Simulation summary

r2SCAN meta-GGA run on Ga6AlSb7 (space group Imm2), In substitutional on Ga (site 2 of 3), 1 in 12 finished: substitution energy E_sub = 0.1 eV
DFT-LDA run on rhombohedral Bi (space group R-3m), Sn substituting for Bi, 1 in 32 (remark: doubtful) finished: substitution energy E_sub = 0.3 eV
HSE06 hybrid DFT run on MgCu5 (space group F-43m), Zn substitutional on Mg, 1 in 4 finished: substitution energy E_sub = 0.6 eV
DFT (PBEsol) run on Mn2TiSe4 (space group P1), Sb substituting for Se (next to 3 Mn and 1 Ti), 1 in 20 finished: substitution energy E_sub = 1.4 eV
BLYP run on WSnS4, Cr substitutional on Sn in a sheet, 1 in 6 (remark: doubtful: it includes the strain energy of another functional's geometry) finished: substitution energy E_sub = -1.5 eV
MACE-MPA-0 (machine-learned potential) run on SiO2 (space group P1), S substitutional on O (site 8 of 8), 1 in 40 finished: substitution energy E_sub = 4.0 eV
optB88-vdW run on Sc3VRu4 (space group P4/mmm), Mg substituting for Sc (14-fold site), 1 in 12 (remark: doubtful: it includes the strain energy of another functional's geometry) finished: substitution energy E_sub = 1.5 eV
PET-OMat-S (machine-learned potential) run on VRuNiGa (space group I-4m2), Fe substitutional on Ni, 1 in 8 finished: substitution energy E_sub = 0.2 eV
optPBE-vdW run on MgCd7SSe7 (space group P3m1), Al substituting for Cd (site 6 of 7), 1 in 21 (remark: doubtful: it includes the strain energy of another functional's geometry) finished: substitution energy E_sub = -0.1 eV
HSE06 hybrid DFT run on Y2FeZnC (space group P4/mmm), Co substitutional on Fe, 1 in 6 finished: substitution energy E_sub = -1.0 eV
vdW-DF3-opt1 run on zinc-blende InAs, Mo substitutional on In, 1 in 16 (remark: doubtful: it includes the strain energy of another functional's geometry) finished: substitution energy E_sub = 2.3 eV
HSE06 hybrid DFT run on Mn2ZnC (space group R-3m), P substitutional on C, 1 in 7 finished: substitution energy E_sub = 0.3 eV
rev-vdW-DF2 run on ZrS3 (space group P2_1/m), Ge substitutional on S (site 2 of 3), 1 in 24 (remark: doubtful) finished: substitution energy E_sub = 1.9 eV
N12 run on Pd4Ag5 (space group I4/mmm), Mg substitutional on Ag (next to 6 Ag and 6 Pd), 1 in 15 (remark: doubtful: it includes the strain energy of another functional's geometry) finished: substitution energy E_sub = -1.3 eV
vdW-DF2 run on ZrCo3Si2 (space group P6/mmm), Ge substitutional on Si, 1 in 12 (remark: doubtful: it includes the strain energy of another functional's geometry) finished: substitution energy E_sub = 0.9 eV
DFT (PBEsol) run on Mo2Ga2C (space group P63/mmc), Re substituting for Mo, 1 in 16 (remark: doubtful) finished: substitution energy E_sub = 0.7 eV
DFT (PBEsol) run on Ga7AlN5P3 (space group P3m1), O substituting for N (site 5 of 5), 1 in 15 finished: substitution energy E_sub = -1.3 eV
HSE06+D3(BJ) run on BiIO4 (space group Pca2_1), H substitutional on O (site 2 of 4), 1 in 16 (remark: doubtful: it includes the strain energy of another functional's geometry) finished: substitution energy E_sub = 3.4 eV
r2SCAN meta-GGA run on Rb2CuCl2Br2 (space group P2_1/c), Ag substitutional on Cu, 1 in 4 (remark: doubtful: it includes the strain energy of another functional's geometry) finished: substitution energy E_sub = 0.1 eV
HSE06 hybrid DFT run on Mg2SeTe (space group P4/mmm), As substituting for Te, 1 in 8 (remark: doubtful: it includes the strain energy of another functional's geometry) finished: substitution energy E_sub = 1.7 eV
SOGGA run on LaAuS2 (space group Pbcm), Zr substitutional on La, 1 in 8 finished: substitution energy E_sub = 2.5 eV
DFT (PBEsol) run on In2PBi (space group I-42d), Sb substitutional on Bi, 1 in 8 finished: substitution energy E_sub = -0.3 eV
PET-OMat-S (machine-learned potential) run on V3CrMn (space group C2/c), Cd substituting for Mn, 1 in 6 finished: substitution energy E_sub = 2.9 eV
r2SCAN meta-GGA run on gamma-Ge3N4 (space group Fd-3m), Be substituting for Ge (6-fold site), 1 in 12 finished: substitution energy E_sub = 0.9 eV